Simulation summary

crystal, space group, theory, largest persistent d-electron local moment in the paramagnet [μ_B], max. d-shell μ_inst [μ_B], QP mass enhancement
CoCrP2, No. 11, PBEsol+DMFT, 0.332, 1.901, 1.331